TiAl3 in I4/mmm, O trapped at a vacancy of Al, the lowest of the inequivalent Al sites, O next to 2 Al and 2 Ti, including the vacancy's formation, O taken from O2 gas, removed Al referred to the pure element / PBEsol on rescaled r2SCAN geometries (remark: not checked against measurements) / energy of solution ΔE<sub>sol</sub> (ZPE not included): -1.07 eV / solution energy including r2SCAN zero-point energy: -1.05 eV
wurtzite AlN with Y on 8.33% of the cation sites, (0001) film at +3% biaxial strain, one quasi-random Al44Y4N48 cell / DFT (LDA) (remark: the same calculation in r2SCAN+rVV10 missed its lab check) / thickness-extensional coupling factor squared, k_t²: 20.9 %
aqueous cleavage of the Ga-O bond of Ga(OH)2(H2O)-OZn(OH)(H2O)2 (a cluster model of an oxide of In, Ga, Zn or Sn, such as IGZO or ITO) by F⁻, 3 further explicit waters, etchant at 1 mol/L, a path on which the metal first binds the new group / ωB97M-V/C-PCM//B3LYP-D4 (remark: this method missed its lab check; the change with temperature is unreliable; the metal has fewer neighbors than in many solids, so may react far more easily than its film; the metal may hold too few waters; ωB97M-V's barriers on metals are below measured ones; forms with a further bridge, which can be much lower, were left out) / log10 of the reaction rate per bond in 1/s from the Eyring equation at 80 °C with 1 M etchant: 8.9
perovskite SrSnO3, (111) film at +2% biaxial strain, space group P21/c, pseudocubic axes a ≤ b ≤ c, single domain at 0 K and fixed strain / r2SCAN+rVV10 with PBEsol's Born charges and ε∞ (remark: not checked against measurements) / out-of-plane ε<sub>r</sub> between E = −1 and +1 MV/cm: 15.5 / out-of-plane polarization change ΔP<sub>⊥</sub> under an applied field of 1 MV/cm: 1.28 μC/cm² / ESD (1 MV/cm, field normal to film): 0.65 J/cm³
Pca2_1 ZrO<sub>2</sub> (011) slab in vacuum (6 cation layers), polar axis c, 1×2 cell, with 1 × (O²⁻ added on the positive face and O²⁻ taken off on the negative face) per 76 Å² cell / r2SCAN+rVV10 (remark: not checked against measurements; rough, as the bare film leaves this phase) / reaction energy ΔE<sub>r</sub> for placing charges on the bare slab's two surfaces (per pair, exothermic if negative): 2.562 eV
gas-phase dissociative ionization e⁻ + WCpH → WH + Cp⁺ + 2 e⁻ / B2GP-PLYP-D3(BJ)//ωB97X-D3(BJ) (remark: not checked against measurements) / 0 K thermochemical threshold energy: 12.64 eV
MoCl<sub>4</sub>···HCOOH precursor complex on the gas-phase protolysis pathway to Mo(HCOO)Cl<sub>3</sub> + HCl, triplet / r2SCAN-D4//ωB97X-D3(BJ) (remark: not checked against measurements) / ΔH(298 K) relative to separated reactants: -67.0 kJ mol⁻¹
intermediate of the gas-phase ligand exchange Cu(acac)2 + AlH3 → CuH(acac) + AlH2(acac), doublet, with both the old and the new bonds; acac: acetylacetonate / r2SCAN-D4//ωB97X-D3(BJ) (remark: not checked against measurements) / ΔH(298 K) relative to separated reactants: -131.1 kJ mol⁻¹
an isolated pair of neutral S and Rb atoms, lowest electronic state found, relative to the separate atoms / scalar-relativistic r2SCAN (remark: not checked against measurements) / interaction energy ΔE<sub>int</sub> at 0.2 Å: 10948.1 eV / interaction energy ΔE<sub>int</sub> at 0.25 Å: 6717.4 eV / interaction energy ΔE<sub>int</sub> at 0.3 Å: 4373.5 eV / interaction energy ΔE<sub>int</sub> at 0.35 Å: 3010.4 eV / interaction energy ΔE<sub>int</sub> at 0.4 Å: 2171.4 eV / interaction energy ΔE<sub>int</sub> at 0.45 Å: 1602.4 eV
4H-silicon carbide in P6<sub>3</sub>mc, O<sub>i</sub>-P<sub>Si</sub> pair, 4H polytype, charge +1, on the Si site with 4 C at 1.88 to 1.89 Å and the C site with 4 Si at 1.88 to 1.90 Å, atom: C with 1 O at 1.40 Å, 1 P at 1.78 Å and 2 Si at 1.87 to 1.91 Å, 1.4 Å from the defect / DFT-r2SCAN / ground-state q<sub>Bader</sub>(C): -1.31 e / Δq<sub>Bader</sub>(C) relative to the pristine bulk: 1.42 e
gaseous Sc(SiClF2)Cl2 / ωB97X-D3(BJ) / dipole moment: 0.67 D
polar Pca2₁ HfO<sub>2</sub> with cation-site Y and anion-site F fractions of 12.5% and 6.25% respectively, stress-free, one quasi-random Hf28Y4O60F4 cell, lowest unconstrained path found for polarization reversal in 32 formula units / HSE06 on r2SCAN+rVV10 geometries (remark: not checked against measurements) / barrier height for polarization switching: 65.7 meV per formula unit
the reaction Ni(CH3)Cl* → NiCl* + CH3* on Al/Ni-terminated NiAl(110) / rev-vdW-DF2 / d<sub>TS</sub>(Ni-C), breaking bond: 2.69 Å / TS imaginary mode frequency with a frozen slab (absolute value): 78 cm⁻¹ / Bader charge on the adsorbate in the transition state (net): -1.30 e / ΔE<sub>ZPE</sub>‡ for the forward reaction: -0.01 eV
bilayer of WSSe (S-W-Se from the bottom) on MoSSe (Se-Mo-S from the bottom) in AbA CbC stacking, sites lettered from the bottom, anions in capitals, strained to a common lattice / rev-vdW-DF2 (remark: not checked against measurements) / calculated VBM–CBM gap: 0.95 eV
loss of one H atom from adsorbed SiH<sub>2</sub>F<sub>2</sub> to the Ir(211) surface, leaving SiHF<sub>2</sub>* and H* / rev-vdW-DF2 (remark: this method missed its lab check; it probably has a faster way to split; the saddle is mainly another motion than the bond's breaking) / activation energy from the adsorbed reactant: 0.07 eV / TS energy vs. gas-phase reactant: -0.25 eV
InGaZnO<sub>4</sub> in the amorphous state, O atom (bonded to 2 In and 1 Ga; 3.98 Å from the defect) at an O vacancy (charge 0; the missing O was bonded to 2 Ga and 1 Zn; nearest metals Ga at 1.3 Å, Zn at 1.9 Å, Ga at 2.5 Å, Ga at 3.1 Å and Zn at 3.4 Å) / DFT-r2SCAN (remark: such values missed their lab check; a learned potential made the glass) / ¹⁷O C_Q: 3.91 MHz / asymmetry parameter η of the electric field gradient tensor: 0.04
OH-covered monoclinic HfO<sub>2</sub>(-111) (2.3 terminal OH nm⁻², 2.3 bridging OH nm⁻²), band of the C-C stretch of CH bonded to two C (mixed with the bend of CH bonded to two C; the highest in wavenumber of 3 such; 2 modes per cell) at the reacting site after the step OH* + aniline → NHPh* + H2O, 1.3 nm² cell / r2SCAN+rVV10 (remark: such values missed their lab check in r2SCAN+rVV10; the product may have lower forms) / harmonic freq. (intensity-weighted avg.): 1620 cm⁻¹ / harmonic frequency with H replaced by D: 1585 cm⁻¹
La-substituted wurtzite AlN (8.33% cation-site substitution), (0001) film at -2% biaxial strain, one quasi-random Al44La4N48 cell, uniform polarization reversal through the layered hexagonal structure / r2SCAN+rVV10 / transition-state cell volume normalised by the number of cation sites: 21.96 Å3 / c/a at the transition state: 1.676 / calculated VBM–CBM gap (at the transition state): 2.88 eV
gaseous InMe(NH3), name: ammine(methyl)indium / ωB97M-V//ωB97X-D3(BJ) / ground-state spin multiplicity (2S + 1): 1
HZO (HfZrO<sub>4</sub>) in P2<sub>1</sub>, P<sub>i</sub> center, an ordered alloy / DD-RSH-CAM / P–O nearest-neighbour bond length for charge +5: 1.67 Å / P–O nearest-neighbour bond length for charge +3: 1.56 Å / P–O nearest-neighbour bond length for charge +1: 1.63 Å / P–O nearest-neighbour bond length for charge -1: 1.68 Å
gas-phase reaction SnH3(vinyl) → SnH2 + C2H4 / CCSD(T)//PBE0-D3(BJ) (remark: not checked against measurements) / ΔH(298 K) of reaction: 55.3 kJ mol⁻¹
gaseous AlH(NEtMe)⁻, singlet, anion of: (ethylmethylamido)hydridoaluminium / ωB97X-D3(BJ) / aluminum–hydrogen distance (centre to ligand): 1.704 Å / Al-N internuclear distance: 1.869 Å / H–Al–N interatomic angle: 96 °
O vacancy that has trapped two H in amorphous In–Ga–Zn oxide of composition In:Ga:Zn = 5:1:3 / DFT-HSE06 (remark: a learned potential made the glass; not checked against measurements) / standard deviation of the minimum single-jump activation energy across sites (H hopping among metals, charge 0): 0.61 eV
MoI<sub>2</sub>* → MoI* + I* on the Si-terminated tetragonal MoSi<sub>2</sub>(112) surface / rev-vdW-DF2 (remark: this method missed its lab check) / activation energy from the adsorbed reactant: 0.37 eV